First-principles data

With HSE06, we obtain for tungsten at the hafnium position in ferroelectric orthorhombic hafnium oxide (charge -2, spin 1, about C1 symmetry, nucleus: O with 3 Hf at 2.12 to 2.24 Å and 1 W at 2.20 Å, 2.2 Å from the atom with the most spin) (remark: this charge is never the stable one; the electron may be partly the host's own) a ¹⁷O A_iso of -5.19 MHz, an axial component of the ¹⁷O hyperfine tensor, (A∥ − A_iso)/2 of 2.22 MHz, a ¹⁷O CQ of 1.42 MHz, a nuclear quadrupole coupling asymmetry η of 0.89, a spin density integrated over the atom's Voronoi cell of 0.073 electrons and a Ns↑ − Ns↓ in the atom's PAW sphere of 0.001 electrons.
With DD-PBE0 on HSE06 geometries, we obtain for Rh on Hf's site in HfZrO4 [Pc] (polar orthorhombic phase, Hf and Zr in alternate (001) planes, charge -2, spin 1/2, about C1 symmetry, nucleus: O with 2 Zr at 1.96 to 2.05 Å and 1 Rh at 2.26 Å, 2.26 Å from the atom with the most spin) a ¹⁷O A_iso of -64.3 MHz, an axial component of the ¹⁷O hyperfine tensor, (A∥ − A_iso)/2 of -14.1 MHz, a ¹⁷O CQ of -1.71 MHz and a spin density integrated over the atom's Voronoi cell of 0.088 electrons.
With DD-PBE0 on HSE06 geometries, we obtain for a complex of calcium at the aluminum position and an aluminum vacancy in alpha-alumina [#167] (charge -3, spin 1/2, about C1 symmetry, nucleus: O with 2 Al at 1.79 to 1.83 Å and 1 Ca at 2.07 Å, with the most spin) a ¹⁷O A_iso of -85.8 MHz, an axial component of the ¹⁷O hyperfine tensor, (A∥ − A_iso)/2 of -112 MHz, a ¹⁷O CQ of -13.2 MHz and a spin density integrated over the atom's Voronoi cell of 0.708 electrons.
Calculations on Ti on Zr's site next to interstitial F in monoclinic ZrO2 [P21/c] (charge -2, spin 1/2, about C1 symmetry, nucleus: O with 1 Ti at 1.97 Å and 2 Zr at 2.06 to 2.10 Å, 1.97 Å from the atom with the most spin) with PBEsol on HSE06 geometries yield a ¹⁷O A_iso of 3.69 MHz, an axial component of the ¹⁷O hyperfine tensor, (A∥ − A_iso)/2 of -0.32 MHz, a ¹⁷O CQ of -1.04 MHz and a spin density integrated over the atom's Voronoi cell of -0.002 electrons.
Calculations on a complex of hafnium at the silicon position and nitrogen at the oxygen position in α-quartz silica [#154] (charge +1, spin 1, about C1 symmetry, nucleus: O with 1 Si at 1.61 Å and 1 Hf at 1.88 Å, 2.86 Å from the atom with the most spin) with r²SCAN on HSE06 geometries (remark: in a test radical the isotropic part was over 25% off the all-electron value) yield a ¹⁷O A_iso of -2.34 MHz and an axial component of the ¹⁷O hyperfine tensor, (A∥ − A_iso)/2 of -1.84 MHz.
With r²SCAN on HSE06 geometries, we obtain for selenium at the oxygen position in monoclinic gallium oxide (charge +3, spin 1/2, on the O site with 3 Ga at a mean 1.91 Å, about C1 symmetry, nucleus: O with 3 Ga at 1.81 to 1.94 Å, 2.98 Å from the atom with the most spin) (remark: this charge is never the stable one; in a test radical the isotropic part was over 25% off the all-electron value) a ¹⁷O A_iso of -10.9 MHz and an axial component of the ¹⁷O hyperfine tensor, (A∥ − A_iso)/2 of -6.93 MHz.
Calculations on vanadium at the hafnium position in zircon-type hafnium silicate (charge -1, spin 1, about Cs symmetry, nucleus: O with 1 Si at 1.62 Å, 1 Hf at 2.10 Å and 1 V at 2.28 Å, 2.28 Å from the atom with the most spin) with HSE06 yield a ¹⁷O A_iso of 1.48 MHz, an axial component of the ¹⁷O hyperfine tensor, (A∥ − A_iso)/2 of 0.59 MHz, a spin density integrated over the atom's Voronoi cell of -0.005 electrons, a Ns↑ − Ns↓ in the atom's PAW sphere of -0.001 electrons and an integrated p spin density inside the atomic PAW sphere of -0.011 electrons.